DFT results

At the ωB97M-V/SMD//B3LYP-D4 with 12 explicit outer waters level, the ligand exchange reaction [Cu(H₂O)₆]²⁺ + C₆H₅N₃ → [Cu(C₆H₅N₃)(H₂O)₅]²⁺ + H₂O in water (ligand, in any protonation state: benzotriazole) (remark: this method missed its lab check; the method's mean absolute error on like measurements is 1.8 log units) shows a lg K for complex formation at 25 °C of 2.4 and a standard reaction Gibbs energy at 25 °C of -13.8 kJ/mol. At the PBE0-D3(BJ)/SMD//B3LYP-D4 with no outer waters level, aqueous complex formation ([Co(H₂O)₆]^2+ + C₆H₄NO₂^- = [Co(C₆H₄NO₂)(H₂O)₄]^+ + 2 H₂O) (ligand, in any protonation state: picolinate) (remark: the same calculation in ωB97M-V/SMD missed its lab check; the method's mean absolute error on like measurements is 8.8 log units) shows a lg K for complex formation at 25 °C of 13.8. At the ωB97M-V/SMD//B3LYP-D4 with no outer waters level, the reaction [Ni(H₂O)₆]²⁺ + C₇H₅N₂⁻ ⇌ [Ni(C₇H₅N₂)(H₂O)₅]⁺ + H₂O in aqueous solution (ligand, in any protonation state: benzimidazole) (remark: this method missed its lab check; the method's mean absolute error on like measurements is 8.1 log units) shows a lg K for complex formation at 25 °C of 9.6 and a standard reaction Gibbs energy at 25 °C of -54.6 kJ/mol. At the PBE0-D3(BJ)/SMD//B3LYP-D4 with 12 explicit outer waters level, [FeCl₂(H₂O)₄]⁺ + Cl⁻ ⇌ [FeCl₃(H₂O)₃] + H₂O in water (remark: the same calculation in ωB97M-V/SMD missed its lab check; the method's mean absolute error on like measurements is 2.2 log units) shows a lg K for complex formation at 25 °C of 2.1. At the LC-ωPBE-D3(BJ)/SMD//B3LYP-D4 with no outer waters level, the formation of [In(C₄H₁₃N₃)(H₂O)₃]³⁺ from [In(H₂O)₆]³⁺ and C₄H₁₃N₃ in aqueous solution with release of 3 H₂O (ligand, in any protonation state: diethylenetriamine) (remark: the same calculation in ωB97M-V/SMD missed its lab check; the method's mean absolute error on like measurements is 8.8 log units) shows a lg K for complex formation at 25 °C of 29.4. According to ωB97M-V/SMD//B3LYP-D4 with 12 explicit outer waters, the aqueous equilibrium [Cu(H2O)6]²⁺ + I⁻ ⇌ [CuI(H2O)4]⁺ + 2 H2O (remark: this method missed its lab check; the method's mean absolute error on like measurements is 1.8 log units) has a lg K for complex formation at 25 °C of 1.2 and a standard reaction Gibbs energy at 25 °C of -6.6 kJ/mol. At the ωB97M-V/SMD//B3LYP-D4 with no outer waters level, the ligand exchange reaction [Co(H₂O)₆]²⁺ + CH₄N₂O → [Co(CH₄N₂O)(H₂O)₅]²⁺ + H₂O in water (ligand, in any protonation state: urea) (remark: this method missed its lab check; the method's mean absolute error on like measurements is 8.1 log units) shows a lg K for complex formation at 25 °C of 0.8 and a standard reaction Gibbs energy at 25 °C of -4.4 kJ/mol. According to r2SCAN-D4/SMD//B3LYP-D4 with no outer waters, [Rh(H₂O)₆]³⁺(aq) + Cl⁻(aq) ⇌ [RhCl(H₂O)₅]²⁺(aq) + H₂O (remark: the same calculation in ωB97M-V/SMD missed its lab check; the method's mean absolute error on like measurements is 8.8 log units) has a lg K for complex formation at 25 °C of 17.7.